{"formula": "a-Ti₀.₅₀Si₀.₅₀/Si (contact sample 15, dopant: Sb_Si, plane 2, site 1, NN: 4 Si)", "xc": "r2SCAN", "excess volume introduced by the dopant [Å3]": 8.19, "energy retained once the dopant has been removed [eV]": 0.00011, "size of the volume change retained after the dopant is taken out [Å3]": 0.025}
{"formula": "Sn_Si in the film at the a-Ti₀.₅₀Si₀.₅₀/Si interface (sample 3, site 4, neighbors: 7 Ti, 3 Si)", "xc": "r2SCAN", "excess volume introduced by the dopant [Å3]": 8.83, "energy retained once the dopant has been removed [eV]": 0.0028, "size of the volume change retained after the dopant is taken out [Å3]": 0.15}
{"formula": "sample 2 of the Si₀.₅Ge₀.₅/amorphous Ti₀.₆₂(Si,Ge)0.38 junction with Si replaced by P at site 3 of plane 2 (neighbour shell of 1 Ti, 2 Ge and 2 Si)", "xc": "r2SCAN", "excess volume introduced by the dopant [Å3]": 6.84, "energy retained once the dopant has been removed [eV]": 0.00048, "size of the volume change retained after the dopant is taken out [Å3]": 0.33}
{"formula": "a-Ti₀.₅₀Ge₀.₅₀/Ge (contact sample 1, dopant: As_Ge, plane 2, site 2, NN: 4 Ge)", "xc": "r2SCAN", "excess volume introduced by the dopant [Å3]": 0.842, "energy retained once the dopant has been removed [eV]": -0.00025, "size of the volume change retained after the dopant is taken out [Å3]": 0.11}
{"formula": "Se_Si in the film at the a-Ti₀.₅₀Si₀.₅₀/Si interface (sample 13, site 1, neighbors: 3 Ti, 3 Si)", "xc": "r2SCAN", "excess volume introduced by the dopant [Å3]": -1.35, "energy retained once the dopant has been removed [eV]": 0.00089, "size of the volume change retained after the dopant is taken out [Å3]": 0.23}
{"formula": "P_Si in the film at the a-Ti₀.₅₀Si₀.₅₀/Si interface (sample 14, site 4, neighbors: 5 Ti, 3 Si)", "xc": "r2SCAN", "excess volume introduced by the dopant [Å3]": -0.194, "energy retained once the dopant has been removed [eV]": -0.00012, "size of the volume change retained after the dopant is taken out [Å3]": 0.21}
{"formula": "Si-site S at the junction of amorphous Ti₀.₅₀Si₀.₅₀ with Si (sample no. 11, layer 1, site no. 3, local environment: 6 Ti, 2 Si)", "xc": "r2SCAN", "excess volume introduced by the dopant [Å3]": 4.49, "energy retained once the dopant has been removed [eV]": 1.20, "size of the volume change retained after the dopant is taken out [Å3]": 0.14}
{"formula": "a-Mo₀.₃₃Si₀.₆₇/Si (contact sample 4, dopant: In_Si, plane 5, site 1, NN: 4 Si)", "xc": "r2SCAN", "excess volume introduced by the dopant [Å3]": 6.03, "energy retained once the dopant has been removed [eV]": 0.00048, "size of the volume change retained after the dopant is taken out [Å3]": 0.12}
{"formula": "Ga_Si in the film at the a-Ti₀.₅₀Si₀.₅₀/Si interface (sample 1, site 5, neighbors: 5 Ti, 3 Si)", "xc": "r2SCAN", "excess volume introduced by the dopant [Å3]": 1.35, "energy retained once the dopant has been removed [eV]": 0.00034, "size of the volume change retained after the dopant is taken out [Å3]": 0.075}
{"formula": "Sb in place of Ge in the film of an a-Ti₀.₅₀(Si,Ge)0.50-on-Si₀.₅Ge₀.₅ contact (site 20 of wide sample 6, coordination 7 Ti + 1 Ge + 1 Si)", "xc": "r2SCAN", "excess volume introduced by the dopant [Å3]": 5.63, "energy retained once the dopant has been removed [eV]": 0.0017, "size of the volume change retained after the dopant is taken out [Å3]": 0.0039}
{"formula": "Si₀.₅Ge₀.₅/amorphous Ti₀.₆₂(Si,Ge)0.38 interface (sample 1) with B in place of Si at site 2 of layer 3 (neighboring atoms: 2 Ge and 2 Si)", "xc": "r2SCAN", "excess volume introduced by the dopant [Å3]": -11.2, "energy retained once the dopant has been removed [eV]": 4e-05, "size of the volume change retained after the dopant is taken out [Å3]": 0.028}
{"formula": "B for Si in plane 4 (site 1, with 4 Si as neighbours) at a contact of amorphous Ti0.50Si0.50 on Si, sample 1", "xc": "r2SCAN", "excess volume introduced by the dopant [Å3]": -12.5, "energy retained once the dopant has been removed [eV]": 0.00048, "size of the volume change retained after the dopant is taken out [Å3]": 0.0080}
{"formula": "Ga for Ge in the film (site 6, with 7 Ti and 2 Si as neighbours) at a contact of amorphous Ti0.62(Si,Ge)0.38 on Si0.5Ge0.5, sample 4", "xc": "r2SCAN", "excess volume introduced by the dopant [Å3]": 0.532, "energy retained once the dopant has been removed [eV]": 0.00043, "size of the volume change retained after the dopant is taken out [Å3]": 0.19}
{"formula": "As-on-Ge substitutional defect in the amorphous Ti₀.₃₃(Si,Ge)0.67 overlayer on Si₀.₅Ge₀.₅ (contact sample 3, site 5, neighbouring atoms: 3 Ti and 2 Si)", "xc": "r2SCAN", "excess volume introduced by the dopant [Å3]": -2.81, "energy retained once the dopant has been removed [eV]": 0.00038, "size of the volume change retained after the dopant is taken out [Å3]": 0.027}
{"formula": "As for Si in plane 2 (site 4, with 4 Si as neighbours) at a contact of amorphous Mo0.33Si0.67 on Si, sample 2", "xc": "r2SCAN", "excess volume introduced by the dopant [Å3]": 5.36, "energy retained once the dopant has been removed [eV]": -0.019, "size of the volume change retained after the dopant is taken out [Å3]": 2.3}
{"formula": "Se for Si in plane 1 (site 1, with 4 Si as neighbours) at a contact of amorphous Pt0.50Si0.50 on Si, sample 1", "xc": "r2SCAN", "excess volume introduced by the dopant [Å3]": 4.51, "energy retained once the dopant has been removed [eV]": 0.0018, "size of the volume change retained after the dopant is taken out [Å3]": 0.16}
{"formula": "a-Ni₀.₅₀Si₀.₅₀/Si (contact sample 1, dopant: B_Si, plane 3, site 2, NN: 4 Si)", "xc": "r2SCAN", "excess volume introduced by the dopant [Å3]": -10.6, "energy retained once the dopant has been removed [eV]": -0.00019, "size of the volume change retained after the dopant is taken out [Å3]": 0.19}
{"formula": "Al_Si in the film at the a-Ti₀.₅₀Si₀.₅₀/Si interface (sample 1, site 5, neighbors: 5 Ti, 3 Si)", "xc": "r2SCAN", "excess volume introduced by the dopant [Å3]": 1.49, "energy retained once the dopant has been removed [eV]": 0.00057, "size of the volume change retained after the dopant is taken out [Å3]": 0.17}
{"formula": "As replacing Si in atomic plane 2 of the interface between amorphous Ti₀.₅₀Si₀.₅₀ and Si (site 7, coordinated to 2 Ti and 4 Si, wide sample 1)", "xc": "r2SCAN", "excess volume introduced by the dopant [Å3]": 4.15, "energy retained once the dopant has been removed [eV]": -0.00024, "size of the volume change retained after the dopant is taken out [Å3]": 0.099}
{"formula": "In_Si at the a-Ti₀.₅₀(Si,Ge)0.50/Si₀.₅Ge₀.₅ interface (wide sample 7, layer 4, site 1, nearest neighbors: 2 Ge, 2 Si)", "xc": "r2SCAN", "excess volume introduced by the dopant [Å3]": 8.04, "energy retained once the dopant has been removed [eV]": 0.00068, "size of the volume change retained after the dopant is taken out [Å3]": 0.37}
{"formula": "Si₀.₅Ge₀.₅/amorphous Ti₀.₅₀(Si,Ge)0.50 interface (sample 15) with Sn in place of Si at site 1 of layer 3 (neighboring atoms: 2 Ge and 2 Si)", "xc": "r2SCAN", "excess volume introduced by the dopant [Å3]": 7.51, "energy retained once the dopant has been removed [eV]": 0.00038, "size of the volume change retained after the dopant is taken out [Å3]": 0.13}
{"formula": "Al for Si in the film (site 11, with 7 Ti and 3 Si as neighbours) at a contact of amorphous Ti0.50(Si,Ge)0.50 on Si0.5Ge0.5, wide sample 3", "xc": "r2SCAN", "excess volume introduced by the dopant [Å3]": 3.86, "energy retained once the dopant has been removed [eV]": 0.00096, "size of the volume change retained after the dopant is taken out [Å3]": 0.17}